First-principles data

When rearranged fluorinated wurtzite ZnO(101̄0) with surface F, after HF adsorption to a coverage of 3.0 nm⁻² (simulation cell with a 1.34 nm² cross-section parallel to the surface) is calculated with r2SCAN+rVV10 (remark: a rebuilt layer, which a real surface needn't reach; from a provisional projection), the initial-state average ICOHP of the back bonds to Zn left unbroken, for surface O that gains 1 added H neighbours is -2.38 eV and the average O-Zn back-bond ICOHP after surface modification (unbroken bonds, surface O with 1 added H) is -1.70 eV.

When La,Gd-codoped polar orthorhombic (Pca2_1) Hf₀.₅Zr₀.₅O₂ with La on 3.12% and Gd on 3.12% of the cation sites and compensating vacancies on 1.56% of the O sites (fully relaxed, one Hf₁₅Zr₁₅LaGdO₆₃ special quasirandom structure (SQS), single-domain, x_1 along the long axis and x_3 along P, with P referenced to fluorite) is calculated with r2SCAN+rVV10 (remark: not checked against measurements), the C11 is 371 GPa, the C22 is 368 GPa, the C33 is 366 GPa, the C23 is 119 GPa, the C13 is 112 GPa and the C12 is 144 GPa.

When an O atom (neighbours Ga at 2.00 Å (which has 5 O), Zn at 2.09 Å (4 O), Ga at 2.10 Å (5 O), In at 2.10 Å (5 O)) in amorphous phase of In-Ga-Zn-O with 1:2:1 cation stoichiometry (undefected host, quenched structure no. 1, broadening width 1 eV, energies corrected to reproduce the experimental peak in ZnO) is calculated with LAK with a full core hole on r2SCAN geometries (remark: such values missed their lab check; a learned potential made the glass), the O K-edge XANES onset energy at σ = 0.25 Mb is 531.67 eV, the center of gravity of the O K-edge absorption from 528 to 548 eV is 538.62 eV, the energy position of peak 1 of 3 in the O K-edge X-ray absorption near-edge structure is 534.0 eV, the E_peak (O K-edge XAS, 2nd of 3 peaks) is 536.1 eV and the O K-edge absorption peak energy (3rd of 3 peaks) is 540.8 eV.

We ran B2GP-PLYP-D3(BJ)//ωB97X-D3(BJ) on gaseous PtOF⁻ (triplet, anion of: fluorooxoplatinum) (remark: the singlet is spin-contaminated, so the true gap is probably about twice this) and found that its singlet–triplet electronic energy gap (E_S − E_T) is 0.30 eV.

When the reaction O-[C3H9Si]* + AlEt3 → O-AlEt2* + [C3H9Si]Et (AlEt3 = triethylaluminium) at a full inhibitor layer of (dimethylamino)trimethylsilane (bound by SiMe3(NMe2) + H* → SiC3H9* + C2H7N; 0.7 per nm²) on methylated amorphous SiO₂ with 2.8 × 10¹⁴ Si-CH₃/cm² and 1.4 × 10¹⁴ OH/cm² (SiOCH model) (1.45 nm² supercell, gas pressure 10 Pa) is calculated with transition-state theory on rev-vdW-DF2//r2SCAN+rVV10 (remark: not checked against measurements; one patch of a glass that a learned potential made; the slab may have a lower form; with estimated vibrations), the log10 of the net turnover frequency in s⁻¹ at 150 °C, neglecting competing reactions is -16.3, the log10 of the net turnover frequency in s⁻¹ at 250 °C, neglecting competing reactions is -14.0 and the log10 of the net turnover frequency in s⁻¹ at 350 °C, neglecting competing reactions is -12.5.

We ran scalar-relativistic LDA on an isolated neutral V–Ba atom pair (zero of energy at infinitely separated atoms, lowest electronic state obtained) (remark: not checked against measurements) and found that its interatomic potential at 0.7 Å is 629.4 eV, its interatomic potential at 0.8 Å is 393.6 eV, its interatomic potential at 0.9 Å is 253.3 eV, its interatomic potential at 1 Å is 161.3 eV, its interatomic potential at 1.1 Å is 103.7 eV and its interatomic potential at 1.2 Å is 68.29 eV.

When dissociative electron attachment to gas-phase CrOF₄ yielding CrF₄⁻ + O is calculated with B2GP-PLYP-D3(BJ)//ωB97X-D3(BJ) (remark: not checked against measurements), the 0 K thermochemical threshold energy is -0.08 eV.

We ran PBEsol on fluorine in an interstitial position in α-Al₂O₃ (space group R3̄c, No. 167) (lowest-energy state along the hop path) (remark: a rival form or path lies close; not checked against measurements) and found that its min eig(P_ij), elastic dipole tensor, q = +1, E_F − E_VBM = 0 (positive for expansion) is 13.1 eV, its intermediate principal value of the elastic dipole tensor (positive = expansive) for charge state +1, Fermi level at the VBM is 19.2 eV and its highest elastic dipole principal value for the defect with charge +1, Fermi level at the top of the valence band (expansion positive) is 21.2 eV.

We ran B3LYP-D4/C-PCM on the aqueous cleavage of the Sn-O bond of Sn(OH)3-OIn(OH)2(H2O) (a cluster model of an oxide of In, Ga, Zn or Sn, such as IGZO or ITO) by HF2⁻ (1 M etchant, 3 more waters treated explicitly, bond from the metal to the incoming group forms first) (remark: this method missed its lab check; the metal has fewer neighbors than in many solids, so may react far more easily than its film; the metal may hold too few waters; ωB97M-V's barriers on metals are below measured ones; forms with a further bridge, which can be much lower, were left out) and found that its Gibbs free energy increase at 25 °C between the two points that define the ωB97M-V barrier is 53.8 kJ/mol.

We ran ωB97M-V/C-PCM//B3LYP-D4 on the aqueous cleavage of the Sb-O bond of Sb(OH)2-OSb(OH)2 (a cluster model of the native oxide of a III-V compound of Sb) by HF (3 additional explicit water molecules, 1 M etchant, associative mechanism) (remark: this method missed its lab check; no saddle was found, so a constrained structure stands in for it) and found that its ΔG(separated reactants → Sb-O cleavage TS3) at 25 °C is 12.3 kJ/mol.

When germanium on the zirconium site in monoclinic ZrO₂ (charge +1, spin 1/2, about C1 symmetry, nucleus: O with 1 Ge at 1.92 Å and 3 Zr at 2.26 to 2.79 Å, 2.47 Å from the atom with the most spin) is calculated with HSE06, the a_iso(¹⁷O) is -16.4 MHz, the anisotropic ¹⁷O hyperfine coupling constant b (A∥ = a + 2b) is -16.9 MHz, the oxygen-17 quadrupole coupling constant (QCC) is -4.61 MHz, the EFG asymmetry (V_xx − V_yy)/V_zz is 0.62, the site spin magnetisation (Voronoi-cell integration) is 0.098 electrons and the s-projected spin magnetization within the atom's PAW sphere is 0.003 electrons.

When titanium in an interstitial position in cubic diamond (C) (neutral charge state) is calculated with HSE06 (remark: from a small supercell, whose images affect the defect strongly), the Ti self-force constant along the softest principal axis is 56.1 eV/Å², the intermediate principal value of the onsite force-constant tensor Φ_ii of the titanium atom is 56.1 eV/Å² and the on-site force constant of Ti along the stiffest direction is 111 eV/Å².

We ran rev-vdW-DF2 on Ti(CH₃C(CH₂)CH₃)I3* on Al-terminated Al₃Ti(110) (remark: some starts fell apart, so it may be short-lived) and found that its nearest-neighbour Ti_ads–Al_surf distance is 2.74 angstrom, its shortest bond from adsorbate Ti to surface Ti is 2.80 angstrom, its nearest-neighbour C_ads–Al_surf distance is 2.08 angstrom, its nearest-neighbour I_ads–Al_surf distance is 2.72 angstrom, its Ti–C bond distance in the adsorbate is 2.45 angstrom and its maximum C–C bond distance in the adsorbate is 1.55 angstrom.

When a C atom (bonded to H and 2 C, and to 2 Ru of the surface) of intact adsorbed 3-hexyne on H-covered Ru(0001) (θ = 1 ML, fcc sites) (θ = 0.99 nm⁻²) is calculated with r2SCAN on r2SCAN+rVV10 geometries (remark: at best metastable, as a reacted form is lower; a bond of the surface opens), the C Bader charge (ground state) is -0.17 e, the atoms-in-molecules (AIM) charge on C with the core vacancy present and its charge counted is -1.15 e and the screening electrons gained by the adsorbate with the core hole (Bader count, which overstates charge transfer) is 0.81.

When the reaction Ru(acac)2(CO)2 → C12H13O6Ru* + H* (by C-H scission; Ru(acac)2(CO)2 = bis(acetylacetonato)dicarbonylruthenium) on clean W(110) (1.48 nm² supercell, gas pressure 10 Pa) is calculated with transition-state theory on optB88-vdW//r2SCAN+rVV10 (remark: r2SCAN+rVV10 missed its lab check on sticking probabilities; a lower path may exist; crowded by its periodic images; the adsorbed molecule has a nearly broken bond), the Arrhenius parameter E_a for the rate constant from the adsorbed state at 250 °C is 1.36 eV and the log k (base 10, k in s⁻¹) for the surface reaction from the adsorbed state at 250 °C is 0.4.

When the gas-phase dissociative electron attachment e⁻ + HfS2 → HfS + S⁻ is calculated with B2GP-PLYP-D3(BJ)//ωB97X-D3(BJ) (remark: not checked against measurements), the 0 K thermochemical threshold energy is 2.59 eV.

We ran PBEsol on interstitial B at the coincidence interface of Si-terminated CoSi2(111) with Si-terminated 3C-SiC(111) (one solute atom per 1.10 nm², matched at 9:13 surface cells, rotated by 13.9°, SiC strained by 1.5% and 1.5%) (remark: not checked against measurements; an idealized interface, with no sites tried inside the SiC) and found that its lowest segregation energy relative to an interstitial site in bulk CoSi₂ (negative = favored) is -2.69 eV.

We ran RPBE on NiSi (space group Pnma, No. 62) (MnP prototype, b < a < c setting, [001] tensile loading, other stresses relaxed to zero) (remark: not well converged with the k-mesh, so an early peak may not be real) and found that its true tensile stress at 1% strain is 1.22 GPa, its true tensile stress at 2.5% strain is 3.09 GPa, its true tensile stress at 5% strain is 4.68 GPa, its true tensile stress at 7.5% strain is 7.47 GPa, its true tensile stress at 10% strain is 10.4 GPa and its true tensile stress at 12.5% strain is 12.5 GPa.

We ran HSE06 on r2SCAN geometries on an O atom (bonded to 2 In, 1 Ga and 1 Zn at 2.00 to 2.32 Å) in amorphous phase of In-Ga-Zn-O with 2:3:1 cation stoichiometry (defect-free, melt-quenched sample 2) (remark: such values missed their lab check; a learned potential made the glass) and found that its C_Q(¹⁷O) is -3.07 MHz.

We ran RPBE//rev-vdW-DF2 on an adlayer of RuCp on Ru/Si-terminated CsCl-type RuSi(110) (0.97 nm² of surface per periodic cell) (remark: not checked against measurements) and found that its average formation energy per adsorbed species at 1.0 per square nanometre, referred to solid ruthenium and the gases CH₄ and H₂ is 6.50 eV, its average formation energy per adsorbed species at 3.1 per square nanometre, referred to solid ruthenium and the gases CH₄ and H₂ is 6.86 eV and its average formation energy per adsorbed species at 4.1 per square nanometre, referred to solid ruthenium and the gases CH₄ and H₂ is 7.33 eV.

When polar orthorhombic (Pca21) HfO2 with Mg on 3.12% of the cation sites and compensating vacancies on 1.56% of the O sites ((001) film at 0% biaxial strain, one quasi-random Hf31MgO63 cell, single domain, axis 1 the long one and 3 along the polarization as counted from fluorite) is calculated with r²SCAN (remark: not checked against measurements), the C44 is 90 GPa, the C55 is 84 GPa and the C66 is 125 GPa.

We ran r2SCAN with spin–orbit coupling on ZrAuGa (space group P-6m2) (r2SCAN structure) and found that its ρ₀λ product along a (constant mean free path approximation) is 44.0 ×10⁻¹⁶ Ω m², its product of bulk resistivity and electron mean free path for current along c, with constant mean free path is 38.0 ×10⁻¹⁶ Ω m² and its product of bulk resistivity and electron mean free path ρ_0λ (constant λ, conductivity averaged over directions) is 41.8 ×10⁻¹⁶ Ω m².

When AlMe3 adsorbed on fluorinated rutile TiO2(110), with 5.2 terminal F and 5.2 bridging F per nm² (coverage 0.87 per nm², intact) is calculated with r2SCAN+rVV10 (remark: the gap nearly closes, so it's sensitive to the cell and method; the surface is metastable, as it has a lower form; at best metastable, as a reacted form is lower in r2SCAN+rVV10), the slab deformation energy is 0.03 eV, the energy cost of distorting the adsorbate from its free geometry to its adsorbed geometry is 0.03 eV, the interaction energy (E_int) of the distorted fragments, adsorbate and surface is -0.46 eV and the dispersion component of the adsorption energy from the nonlocal correlation functional is -0.30 eV.

When the Al[CH₃CH(CH₂)CH₃]3Cl adsorbate on the Al-terminated RuAl(100) slab is calculated with RPBE//rev-vdW-DF2 (remark: the same calculation in rev-vdW-DF2 missed its lab check), the formation energy relative to Al(s), CH₄(g), HCl(g) and H₂(g) is 7.97 eV.

We ran rev-vdW-DF2//r2SCAN+rVV10 on the reaction 1/2 H2(g) → H(surface) on H-covered bixbyite In₂O₃(111) (20.3 H/nm², initially bare) (simulation cell with a 1.78 nm² cross-section parallel to the surface) (remark: not checked against measurements; a rebuilt layer, which a real surface needn't reach; electrons probably enter the slab's conduction band, so it's sensitive to the cell and method) and found that its coverage-averaged reaction energy, 0 → this coverage is -0.05 eV and its mean differential reaction energy over the coverage step from 13.5 per nm² to this coverage is 0.10 eV.

We ran PBEsol on perovskite-type SrTiO₃ in which barium replaces 1 of the strontium atoms in 4 formula units ((001) film clamped to the lattice of SrMoO3, space group Pmm2, pseudocubic axes a ≤ b, single domain at 0 K and fixed strain) (remark: the same calculation in r2SCAN+rVV10 missed its lab check; for one orientation of the dopants; the cell is polar, so this may be a frozen ferroelectric's response; its symmetry isn't settled; omits the quantum motion that keeps real SrTiO3 non-polar) and found that its average total (electronic + ionic) dielectric constant is 153, its static ε_r perpendicular to the film surface is 291, its static k-value in the a direction is 83.5, its zero-frequency dielectric constant for E ∥ b is 83.5 and its static permittivity ε_c is 291.

We ran HSE06 on antimony on the hafnium site in HfSiO₄ (space group I4₁/amd, No. 141) (minimum-energy configuration at every charge state) (remark: not checked against measurements) and found that its relaxation volume of the defect with charge +1, electron chemical potential at the VBM is -4.7 Å³, its relaxation volume (charge state +1, electron reservoir at the CBM) is -0.7 Å³, its formation energy shift per percent of tensile biaxial (001) strain, q = +1, at E_F = E_V is 124 meV/% and its dE_f/dε (uniaxial stress ∥ [100], tensile ε > 0, q = +1, E_F = E_VBM) is 59 meV/%.

We ran scalar-relativistic LDA on an isolated neutral Li–Mg atom pair (lowest-lying state found, classical elastic scattering, repulsive part of the interaction, vs. relative kinetic energy) (remark: not checked against measurements) and found that its diffusion cross-section Q⁽¹⁾ at E = 100 eV is 1.29 Å², its diffusion cross-section Q⁽¹⁾ at E = 300 eV is 0.586 Å², its diffusion cross-section Q⁽¹⁾ at E = 1000 eV is 0.183 Å² and its diffusion cross-section Q⁽¹⁾ at E = 3000 eV is 0.0556 Å².

We ran rev-vdW-DF2//r2SCAN+rVV10 on the reaction Si-H* + SiCl4 → Si-Cl* + SiHCl3 on Si(100)-(2×1) with two H per dimer, one on each dimer atom (cell footprint 1.18 nm²) (remark: not checked against measurements) and found that its adsorbed-product state energy with respect to the isolated reactants is -0.39 eV, its overall reaction energy, separated reactants to separated products is -0.12 eV and its desorption energy E_des of the gas-phase product is 0.28 eV.

We ran HSE06 on r2SCAN geometries on a Ga atom (bonded to 4 O; 3.39 Å from the defect) at an O vacancy (charge 0; the missing O was bonded to 3 Ga; nearest metals Ga at 1.6 Å, Ga at 1.7 Å, Ga at 2.4 Å, Ga at 2.8 Å and Zn at 3.1 Å) in non-crystalline Ga-Zn oxide of metal composition Ga:Zn = 2:1 (remark: such values missed their lab check; a learned potential made the glass; includes a lasting rearrangement of the glass) and found that its quadrupole interaction constant C_Q of the ⁷¹Ga nucleus is 17.1 MHz.

When HfBr3 (space group P63/mcm) is calculated with RPBE//rev-vdW-DF2 (remark: not checked against measurements; has imaginary modes; open d shells are described poorly without a U), the Gibbs free energy of formation at 200 °C from solid Hf and Br₂ gas at 1 bar (harmonic approximation) is -0.983 eV per atom, the Gibbs free energy of formation at 300 °C from solid Hf and Br₂ gas at 1 bar (harmonic approximation) is -0.925 eV per atom and the Gibbs free energy of formation at 400 °C from solid Hf and Br₂ gas at 1 bar (harmonic approximation) is -0.868 eV per atom.

When the decomposition of surface-bound AlI₃ to surface-bound AlI₂ and iodine adatom on Cu(111) is calculated with r2SCAN+rVV10//rev-vdW-DF2 (remark: the same calculation in rev-vdW-DF2 missed its lab check; it probably has a faster way to split), the E_a from the adsorbed reactant is 0.09 eV and the energy of the activated complex relative to the reactant in the gas phase is -2.80 eV.